an SnS-type monolayer of SnGeSeTe (Ge and Te above, Sn and Se below), in a form that is relaxed from a start with the two planes slid opposite ways, and the metals close together between the chalcogens, on the polar form's lattice by r²SCAN (remark: not checked against measurements) → total energy with respect to the polar structure 38.89 meV per 4-atom cell
an SnS-type monolayer of SiGeSeTe (Si and Se above, Ge and Te below), in a form with no polar shift, on the polar form's lattice by HSE06 on r²SCAN+rVV10 geometries (remark: not checked against measurements) → total energy with respect to the polar structure 630.26 meV per 4-atom cell
SnS-type monolayer of PbSnS2 (Sn and S above, Pb and S below), diagonally polarized form, fully relaxed by r²SCAN (remark: not checked against measurements) → total energy with respect to the polar structure 12.64 meV per 4-atom cell
SnS-type monolayer of SiGeSe2 (Si and Se above, Ge and Se below), PE phase, fixed FE cell by DFT-LDA (remark: not checked against measurements; the gap closes, so it's sensitive to the k-mesh) → total energy with respect to the polar structure 55.11 meV per 4-atom cell
monolayer SiSe in the SnS structure, in a form with the cell's two metals shifted opposite ways, on the polar form's lattice by r²SCAN+rVV10 (remark: not checked against measurements; the gap closes away from the polar form, so it's sensitive to the k-mesh; the gap closes, so it's sensitive to the k-mesh) → total energy with respect to the polar structure 326.13 meV per 4-atom cell
SnS-type monolayer of PbGeSe2 (Ge and Se above, Pb and Se below), with no polar displacement, on its own relaxed lattice by DFT-LDA (remark: not checked against measurements) → total energy with respect to the polar structure 59.49 meV per 4-atom cell
an SnS-type monolayer of SiTe, in a form with the polar displacement turned along the zigzag axis, on the polar form's lattice by GGA-PBEsol (remark: not checked against measurements; the gap closes away from the polar form, so it's sensitive to the k-mesh; the gap closes, so it's sensitive to the k-mesh) → total energy with respect to the polar structure 15.74 meV per 4-atom cell
SnS-type monolayer of SnSiS2 (Si and S above, Sn and S below), diagonally polarized form, fully relaxed by DFT-LDA (remark: not checked against measurements; the gap closes away from the polar form, so it's sensitive to the k-mesh) → total energy with respect to the polar structure 55.32 meV per 4-atom cell